According to r2SCAN+U, In3CrO6 in R-3 has a shear modulus of 72.1 GPa and a Young's modulus of 191 GPa.

According to AMSET without the carriers' screening of phonons (r2SCAN's bands fitted to HSE06's, with spin-orbit coupling), ordered AgGaTe$_{1.5}$S$_{0.5}$ in C2 has a mobility of holes at 600 K by AMSET of 33 cm²/(V s), a peak power factor with holes at 600 K by AMSET of 10.8 μW/(cm K²), a Seebeck coefficient with 10¹⁹ holes per cm³ at 600 K by AMSET of 340 μV/K, a peak figure of merit with holes at 600 K for an assumed lattice of 0.43, a mobility of holes at 600 K by AMSET along the second-best axis of 26 cm²/(V s) and a rate at which polar phonons scatter holes in the pure crystal at 600 K of 81.4 per ps.

According to r2SCAN+DMFT at 600 K with a fixed double counting, WFeB in Pnma has a resistivity's change with a tenth of the assumed scattering rate of 36 % and a paramagnet's electronic thermal conductivity at 600 K by DMFT of 15.4 W/(m K).

According to r2SCAN+rVV10, Ca$_{2}$(CN$_{2}$)F$_{2}$ in P-3m1 has a volume of 13.9 Å³/atom.